formula  case  functional  remark  result
clean Ru(0001)  reaction Hf(NEtMe)4 → C12H31HfN4* + H* (by C-H scission; Hf(NEtMe)4 = tetrakis(ethylmethylamido)hafnium) at a full inhibitor layer of butylphosphonic acid (bound by BuPO3H2 → PC4H10O3* + ½ H2; 5.7 per nm²), 1.57 nm² cell, gas at 10 Pa  transition-state theory on optB88-vdW//r2SCAN+rVV10  not checked against measurements; a structure isn't fully relaxed; a surface atom is drawn up, over an unknown barrier; from a constrained structure, not a true saddle; its electronic state is in doubt; the inhibitors move aside, over an unknown barrier; the reference layer relaxed to a lower form; with estimated vibrations  log10 of the rate constant of the reaction from the adsorbed state in s⁻¹ (250 °C) -72.9
amorphous SiO2 with 4.1 OH per nm²  reaction O-[C3H9Si]* + InCp → O-In* + [C3H9Si]C5H5 (InCp = (cyclopentadienyl)indium) at a full inhibitor layer of (dimethylamino)trimethylsilane (bound by SiMe3(NMe2) + H* → SiC3H9* + C2H7N; 2.8 per nm²), 1.45 nm² cell, gas at 10 Pa  transition-state theory on ωB97M-V//r2SCAN+rVV10  not checked against measurements; one patch of a glass that a learned potential made; the slab has a lower form; with estimated vibrations  log10 of the rate constant of the reaction from the adsorbed state in s⁻¹ (250 °C) -10.6
amorphous HfO2 with 6.7 OH/nm²  reaction O-H* + benzaldehyde → O-(benzaldehyde·H)*, 1.19 nm² cell, gas at 10 Pa  transition-state theory on rev-vdW-DF2//r2SCAN+rVV10  this method missed its lab check on sticking probabilities; one patch of a glass that a learned potential made; with estimated vibrations  log10 of the rate constant of the reaction from the adsorbed state in s⁻¹ (250 °C) 2.1
TiN(111), with a full layer of O in the places of the next N, and H on one O in three  reaction O-[C5H13O2Si]* + MoO2Cl2 → O-MoO2Cl* + [C5H13O2Si]Cl at a full inhibitor layer of trimethoxy(propyl)silane (bound by Si(nPr)(OMe)3 + H* → SiC5H13O2* + CH4O; 1.8 per nm²), 1.62 nm² cell, gas at 10 Pa  transition-state theory on rev-vdW-DF2//r2SCAN+rVV10  not checked against measurements; a surface atom is drawn up, over an unknown barrier; from a constrained structure, not a true saddle; other bonds change too; the adsorbed precursor is ionized, so this holds only at about one per cell; with estimated vibrations  log10 of the rate constant of the reaction from the adsorbed state in s⁻¹ (400 °C) 4.3
amorphous Al2O3 with 7.2 OH/nm²  reaction [C2H2N3]H* + MoCl5 → [C2H2N3]MoCl4* + HCl at a full inhibitor layer of 1,2,4-triazole (bound by triazole + OH* → C2H2N3* + H2O; 2.7 per nm²), less one molecule per cell,, 1.11 nm² cell, gas at 10 Pa  transition-state theory on optB88-vdW//r2SCAN+rVV10  not checked against measurements; an unconfirmed saddle; one patch of a glass that a learned potential made; the slab has a lower form; with estimated vibrations  log10 of the rate constant of the reaction from the adsorbed state in s⁻¹ (400 °C) -9.3
clean Mo(110)  reaction MoCl5 → MoCl4* + Cl* at a full inhibitor layer of methanesulfonic acid (bound by MeSO3H → CH3SO3* + ½ H2; 5.9 per nm²), less one molecule per cell,, 1.54 nm² cell, gas at 10 Pa  transition-state theory on rev-vdW-DF2//r2SCAN+rVV10  not checked against measurements; a higher saddle may lie on the way; an unconfirmed saddle; each molecule is taken to wait as the bound ion; the adsorbed precursor is ionized, so this holds only at about one per cell; the reference layer relaxed to a lower form; with estimated vibrations  log10 of the rate constant of the reaction from the adsorbed state in s⁻¹ (400 °C) -5.7
clean W(110)  reaction Hf(MeCp)2Me(OMe) → Hf(MeCp)2(OMe)* + Me* (Hf(MeCp)2Me(OMe) = methoxo(methyl)bis(methylcyclopentadienyl)hafnium) at a full inhibitor layer of butanal (bound by butanal → C4H7O* + ½ H2; 4.0 per nm²), less one molecule per cell,, 1.48 nm² cell, gas at 10 Pa  transition-state theory on rev-vdW-DF2//r2SCAN+rVV10  not checked against measurements; from a constrained structure, not a true saddle; the inhibitors move aside, over an unknown barrier; with estimated vibrations  log10 of the rate constant of the reaction from the adsorbed state in s⁻¹ (250 °C) -18.6
amorphous Si3N4 with 4.3 NH2 and 4.3 NH per nm²  reaction AcOH → OAc* + H* (by O-H scission, opening one of the surface's Si-N bonds; AcOH = acetic acid), 1.16 nm² cell, gas at 10 Pa  transition-state theory on optB88-vdW//r2SCAN+rVV10  r2SCAN+rVV10 missed its lab check on sticking probabilities; its edge-sharing tetrahedra may be unusually reactive; one patch of a glass that a learned potential made; the slab has a lower form; with estimated vibrations  log10 of the rate constant of the reaction from the adsorbed state in s⁻¹ (250 °C) 8.3